Crystal & Space group & Case & Functional & Remark & Result \\
\hline
Al1 C1 Ta3 & Cmcm & fluorine interstitial & r2SCAN & - & binding energy of one added F atom 1.41 eV; volume that one added F atom takes up 8.2 Å³; change of the cell's net moment with one F atom added 0.00 μB \\
Hg2 Mg1 Se3 & Imm2 & fluorine interstitial & r²SCAN+rVV10 & may include the filling of a band & binding energy of one added F atom 2.72 eV \\
N4 Ta2 Y1 & Cmcm & fluorine interstitial & r2SCAN & - & binding energy of one added F atom 0.67 eV; volume that one added F atom takes up 11.0 Å³; change of the cell's net moment with one F atom added 0.00 μB \\
MgCd3Te4 & Amm2 & interstitial F & r²SCAN+rVV10 & may include the filling of a band & binding energy of one added F atom 3.07 eV \\
Pt1 Si1 Ti1 & Pnma & fluorine interstitial & BEEF-vdW & - & binding energy of one added F atom 0.84 eV; volume that one added F atom takes up 10.0 Å³; change of the cell's net moment with one F atom added 0.00 μB \\
Ga1 Pt6 Ti1 & P4/mmm & fluorine interstitial & r2SCAN & - & binding energy of one added F atom -0.56 eV; volume that one added F atom takes up 16.2 Å³; change of the cell's net moment with one F atom added 0.00 μB \\
Mn5GeSi2 & Amm2 & interstitial F & r2SCAN & - & binding energy of one added F atom 2.56 eV; volume that one added F atom takes up 9.5 Å³; change of the cell's net moment with one F atom added 1.53 μB \\
Zr2TiN & Immm & interstitial F & r2SCAN & - & binding energy of one added F atom 3.77 eV; volume that one added F atom takes up 3.0 Å³; change of the cell's net moment with one F atom added 0.00 μB \\
Ni3B & Pnma & interstitial F & PBEsol & - & binding energy of one added F atom -1.48 eV; volume that one added F atom takes up 11.1 Å³; change of the cell's net moment with one F atom added 0.00 μB \\
C2 Hf1 Nb2 & Immm & fluorine interstitial & r2SCAN & - & binding energy of one added F atom 3.33 eV; volume that one added F atom takes up 3.3 Å³; change of the cell's net moment with one F atom added 0.00 μB \\
As1 Rh2 & Pnma & fluorine interstitial & r2SCAN & with the framework broken & binding energy of one added F atom -0.51 eV \\
ordered Sn0.5Ge0.25Si0.25 & I-42d & fluorine interstitial & r2SCAN & may include the filling of a band & binding energy of one added F atom 2.37 eV \\
Al3 C5 Zr3 & P63/mmc & fluorine interstitial & r2SCAN & sensitive to the k-mesh & binding energy of one added F atom 1.28 eV \\
La2 Mg1 Nb1 O6 & P21/c & fluorine interstitial & r2SCAN & - & binding energy of one added F atom 3.17 eV; volume that one added F atom takes up 8.7 Å³; change of the cell's net moment with one F atom added -1 μB \\
N4 Sc1 Zr3 & Pm-3m & fluorine interstitial & r2SCAN & - & binding energy of one added F atom 0.43 eV; volume that one added F atom takes up 11.5 Å³; change of the cell's net moment with one F atom added 0.00 μB \\
Zr2AlC MAX phase & P63/mmc & interstitial F & r2SCAN & - & binding energy of one added F atom 3.98 eV; volume that one added F atom takes up 2.5 Å³; change of the cell's net moment with one F atom added 0.00 μB \\